First-principles data

According to r2SCAN+rVV10, the reaction Hf(NEtMe)4 → HfC9H24N3* + C3H8N* (Hf(NEtMe)4 = tetrakis(ethylmethylamido)hafnium) on bare NiSi(010) slab cut from the Pnma cell with b as its shortest edge (cell footprint 2.26 nm²) (remark: the slab has a lower form) has a partial charge of the reacting Ni atom at the transition state from Bader analysis of -0.73 e and a partial charge of the reacting Hf atom at the transition state from Bader analysis of 2.26 e.